Calculated properties

formula; space group; case; functional; F–Si separation averaged over 2 neighbours of the defect's fluorine atom (64-site supercell, single-k-point sampling) [Å]
diamond cubic Si; Fd-3m; Ge on Si's site next to interstitial F, charge +1, C1 but nearly Cs symmetry; RPBE at r2SCAN's lattice; 1.779